Simulation summary

W2TiRuO8 (space group Pm, No. 6), (001)-plane biaxial strain: +1% / PET-OMAD-S (machine-learned potential) / energy relative to the unstrained cell: 1.799 meV/atom / mean in-plane stress, positive in tension: 2.509 GPa
Tl2V4O9 (space group C2/m) / DFT-r2SCAN / largest spin moment on one atom: 1.130 μB
LiFe2Co3O8 (space group R3m, No. 160) / PBE+U / energy of formation: -1.59 eV per atom
PbSi5C6 (space group P31m, No. 157) / DFT-r2SCAN / energy of formation: -0.01 eV per atom
Ni2Pt2GeSi3 (space group Pm) / DFT-PBE / energy of formation: -0.52 eV per atom
Ca3Al (space group Fm-3m, No. 225) / PET-MAD-S 1.6 (machine-learned potential) / shear modulus (Hill average): 14.27 GPa / Young's modulus (Hill average): 36.74 GPa / elastic constant C11: 36.87 GPa / elastic constant C12: 24.79 GPa / elastic constant C44: 25.05 GPa / Poisson's ratio (Hill average): 0.287
AgAuO (space group P4/mmm, No. 123) / DFT-PBEsol / density of states within about 0.2 eV of the Fermi level: 0.237 states/eV per atom / mean Fermi velocity: 7.522 10⁵ m/s / elastic constant C11: 144.4 GPa / elastic constant C12: 148.7 GPa / elastic constant C13: 66.91 GPa / elastic constant C33: 243.3 GPa
LiZnSb (space group P4/nmm), +1.5% biaxial strain in the (100) plane / rev-vdW-DF2 (remark: doubtful) / density of states within about 0.2 eV of the Fermi level: 0.082 states/eV per atom
ordered Sn0.75Si0.25C (space group P-43m, No. 215) / LAK / hole mass (harmonic mean over directions): 0.503 m_e
Fe2SbTe (space group P-6m2, No. 187) / DFT-PBEsol / volume: 16.8 Å³ per atom
Bi2ScAlO6 (space group P4/mmm, No. 123) / TPSS (remark: doubtful) / hole mass (harmonic mean over directions): 1.424 m_e
In2Ga4As5Sb (space group P3m1, No. 156), +2% axial strain in the [11-20] direction / DFT-r2SCAN / lattice constant a: 4.163 Å / lattice constant c: 20.48 Å / density: 5.359 g/cm³ / mean distance to the nearest neighbour: 2.522 Å / shortest distance from In to its first shell of neighbours: 2.600 Å / longest distance from In to its first shell of neighbours: 2.726 Å